DFT results

According to GGA-PBEsol, V3Al (space group Cmmm) has a calculated E_gap of 0.0 eV. In the lab, V3Al (phase not stated) shows a band gap of 0 eV (a metal, no gap).
At the optPBE-vdW level, substitutional tantalum on the hafnium site (6-fold site) in Hf₅Si₄ (space group P4₁2₁2) (1-in-20 replacement) (remark: doubtful: it includes the strain energy of another functional's geometry) shows a ΔE_sub of 0.1 eV.
At the DD-RSH-CAM level, HfS₄Se₂Zr₂ (space group P3m1) shows a calculated widest DOS gap near the Fermi level EF of 1.355 eV and a calculated gap between the highest occupied and lowest unoccupied levels of 1.355 eV.
According to PET-OMat-S (machine-learned potential), the Al₂Cu₄Sr₃(1 1 0) surface (space group C2/m) (8.0 Å slab) has an E_surf of 0.8 J m-2.
At the HSE06 level, the Fe₇Ir(1 0 0) surface (space group I4/mmm) (8.0 Å slab) shows a work function Φ of 4.8 eV.
According to GGA-PBEsol, the (010) surface of CaAg2GeF8 (space group Cmmm) (7.6 Å film) has an EA of 4.4 eV.
At the PBEsol+DMFT level, Cr₂MoN₄Nb (space group P3m1) shows a largest persistent d-electron local moment in the paramagnet of 0.741 Bohr magnetons and a largest unscreened (instantaneous) d-shell local moment of 2.050 Bohr magnetons.
According to SevenNet-l3i5 (machine-learned potential), BiSe₂Ti (space group P6̄m2) has a K0 of 59 GPa.
At the HSE06+D3(BJ) level, substitutional scandium on the titanium site in S₂Se₆Sn₃Ti (space group P3m1) (1-in-4 replacement) (remark: doubtful: it includes the strain energy of another functional's geometry) shows a ΔE_sub of -0.9 eV.
According to r²SCAN, Cs₄O₄Rh (space group I4/m) (remark: not the ground state) has a magnetic moment per atom of 0.3 μB/atom.
At the N12 level, substitutional nickel on the manganese site in Mg₃MnO₄ (space group Cmmm) (1-in-8 replacement) shows a calculated gap between the highest occupied and lowest unoccupied levels of 0.216 eV.
At the PBEsol+SOC level, a thin (0001)-oriented layer of Co₃Pd (~8 Å thick) shows a magnetic moment per atom of 1.4 μB/atom.
At the GGA-PBEsol level, Cd6Sn2S4Te3Se (space group Fmm2) shows an electronic DOS in a window of about ±0.4 eV centered on the Fermi energy of 0.164 states/eV per atom.
According to r²SCAN, substitutional titanium on the lead site in PbSe₂ (space group I4/mcm) (1-in-8 replacement) has a lattice constant a of 6.390 Å, a c lattice constant of 7.678 Å, an avg. dopant–NN distance (8 neighbors) of 2.770 Å and a lattice volume change on a per-atom basis of -4.243 %.
According to r2SCAN+D4, substitutional copper on the zinc site (next to 4 S) in Mg₂S₃SeZn₂ (space group R3m) (1-in-8 replacement) has a total magnetic moment per cell of 1 Bohr magnetons and a maximum atom-resolved spin moment of 0.413 Bohr magnetons.
According to GGA-PBEsol, ordered Cd₀.₂Hg₀.₈Te (space group Imm2) has a formation energy of -0.2 eV/atom.